Computed values

Within HSE06 (relaxed in HSE06), Cl on O's site in amorphous InGaZnO4 (at an O site originally bonded to Ga at 1.86 Å, Zn at 1.97 Å, In at 2.21 Å) (remark: a learned potential made the glass; not checked against measurements; one site in one model; one of its charges may have a lower form; includes a lasting rearrangement of the glass) is found to have a (−1/+1) defect level below the bottom of the conduction band of -0.76 eV. F on O's site in amorphous Ga-Zn oxide (Ga:Zn = 1:1) (at an O site originally bonded to Ga at 1.83 Å, Ga at 1.84 Å, Zn at 1.98 Å) was studied in HISS (remark: a learned potential made the glass; not checked against measurements; one site in one model; one of its charges may have a lower form; includes a lasting rearrangement of the glass), where its (−1/+1) defect level below the bottom of the conduction band equals 0.16 eV. Within HSE06 hybrid DFT, Mo_i in α-quartz germanium oxide (remark: a lower state may be missing; less sure for a partly filled d or f shell; the host's gap may be too narrow; this method missed its lab check) is found to have a (0/+1) defect level below the bottom of the conduction band of 1.54 eV, a (−1/0) defect level below the bottom of the conduction band of 0.77 eV and a (−2/−1) defect level below the bottom of the conduction band of 0.48 eV. Within HISS, interstitial H in amorphous In-W-Zn oxide (In:W:Zn = 3:1:2) (155-atom sample no. 3) (remark: a learned potential made the glass; not checked against measurements) is found to have a +1/-1 charge-state transition level measured downward from the CBM (each charge at its preferred site, non-hydride configurations excluded at -1) of -0.16 eV and an E_CBM − ε(+1/-1), each charge state in its own ground-state site of 0.09 eV. N on O's site in amorphous In-Ga oxide (In:Ga = 1:5) (at an O site originally bonded to Ga at 1.84 Å, Ga at 1.85 Å, Ga at 2.14 Å) was studied in HISS (remark: a learned potential made the glass; not checked against measurements, and a related check on crystals missed; a single hole may be bound too weakly; one site in one model), where its (0/+1) defect level below the bottom of the conduction band equals 1.62 eV, its (−1/0) defect level below the bottom of the conduction band equals 0.96 eV, its (0/+1) defect level above the top of the valence band equals 2.59 eV and its (−1/0) defect level above the top of the valence band equals 3.25 eV. hydrogen interstitial defect in amorphous In-Ga-Sn oxide of metal composition In:Ga:Sn = 4:1:1 (per-site values, averaged) was studied in DD-PBE0 (remark: a learned potential made the glass; not checked against measurements; some of its traps are shallow in r2SCAN, and may ionise in a larger cell), where its (−1/+1) defect level below the bottom of the conduction band equals -0.75 eV and its energy of the conduction band minimum relative to the (+1/-1) transition level, after any downhill hop at each charge equals -0.73 eV. Within r2SCAN meta-GGA, interstitial H in amorphous In-Si-Zn oxide (In:Si:Zn = 3:1:2) (145-atom sample no. 1) (remark: a learned potential made the glass; not checked against measurements; the RPA puts such levels lower in energy) is found to have a +1/-1 charge-state transition level measured downward from the CBM (each charge at its preferred site, non-hydride configurations excluded at -1) of -1.15 eV and an E_CBM − ε(+1/-1), each charge state in its own ground-state site of -0.97 eV. Within HSE06 hybrid DFT, Ti_i in B-niobia (remark: a lower state may be missing; less sure for a partly filled d or f shell; the host's gap is unsure; this method missed its lab check) is found to have a (+2/+3) defect level below the bottom of the conduction band of 0.32 eV. two adjacent substitutional C atoms on S sites within the same S layer of suspended single-layer 2H-MoS2 was studied in rev-vdW-DF2 (remark: such values missed their lab check), where its (−2/−1) defect level below the bottom of the conduction band equals -0.52 eV. a-InGaZnO (In:Ga:Zn = 1:3:6) with one O atom replaced by F (fourfold oxygen site, bonds of 1.92 and 1.97 Å to Zn, 2.03 Å to Ga and 2.23 Å to In before defect formation) was studied in HSE06 hybrid DFT (remark: a learned potential made the glass; not checked against measurements; one site in one model; one of its charges may have a lower form; the ion has left its site, so it's more like an interstitial near a neutral vacancy; a lower form of another sort isn't counted), where its (−1/+1) defect level below the bottom of the conduction band equals -0.40 eV. Within DD-PBE0, oxygen interstitial defect in amorphous In-Ga-Zn oxide of metal composition In:Ga:Zn = 3:1:1 (site hosting a peroxo group at net defect charge 0, with Zn–O (1.97 Å) and Ga–O (2.04 Å) bonds to one atom and two In–O bonds (2.09, 2.19 Å) to the other) (remark: a learned potential made the glass; not checked against measurements, and a related check on crystals missed; a single hole may be bound too weakly; one site in one model; includes a lasting rearrangement of the glass) is found to have a (−1/0) defect level below the bottom of the conduction band of 0.02 eV.